Simulation summary

* Hf36AgSi17C18 (space group No. 187), non-spin-polarized: r²SCAN formation energy -0.8 eV atom⁻¹
* LiIr4Al3 (space group No. 139): r²SCAN formation energy -0.9 eV atom⁻¹